{"formula": "Na2Bi2S3Te(010) slab", "sg": "Cm", "case": "8.3 Å film", "xc": "PBE0@PBE", "VBM depth below vacuum [eV]": 5.63}
{"formula": "HfSn2S5Se", "case": "ultrathin sheet", "xc": "r2SCAN", "VBM depth below vacuum [eV]": 6.50}
{"formula": "CuPt-ordered Ga2PAs(11-20) slab", "case": "5.9 Å film", "xc": "LDA", "VBM depth below vacuum [eV]": 5.27}
{"formula": "2H-WSSe", "case": "ultrathin sheet, 1 layer", "xc": "LDA", "remark": "doubtful", "VBM depth below vacuum [eV]": 5.36}
{"formula": "CaPbTe2", "case": "(11-20)-oriented film, about 9 Å thick ({110} on the underlying cubic axes)", "xc": "LDA", "VBM depth below vacuum [eV]": 4.82}
{"formula": "ZrSSe", "sg": "Cm", "case": "ultrathin sheet, 1 layer", "xc": "LDA", "remark": "doubtful", "VBM depth below vacuum [eV]": 6.31}
{"formula": "Cs2O", "sg": "R-3m", "case": "(11-20) surface, 4.3 Å film", "xc": "HSE06", "VBM depth below vacuum [eV]": 2.65}
{"formula": "zircon-type calcium chromate(110) slab", "case": "7.8 Å film", "xc": "B3LYP", "remark": "doubtful", "VBM depth below vacuum [eV]": 8.66}
{"formula": "Mg5S3Se2(11-20) slab", "sg": "R3m", "case": "4.1 Å film", "xc": "HSE06", "VBM depth below vacuum [eV]": 6.88}
{"formula": "InAlSb2(11-20) slab", "sg": "P3m1", "case": "6.8 Å film", "xc": "PBE", "VBM depth below vacuum [eV]": 4.95}
{"formula": "CdZn2S3", "sg": "I-4m2", "case": "(100) surface, 3.9 Å film", "xc": "PBEsol+D3(BJ)", "VBM depth below vacuum [eV]": 6.02}
{"formula": "MoS2", "case": "neutral S vacancy in a sheet, under +1.5% of biaxial strain in its plane, 36-atom cell", "xc": "PBE", "VBM depth below vacuum [eV]": 5.78}